Calculated properties

vdW-DF-cx run on zirconium aluminum carbide Zr2AlC (space group No. 166), (11-20) slab, 9.9 Å film (remark: doubtful: it includes the strain energy of another functional's geometry) finished: E_surf = 2.42 J m⁻²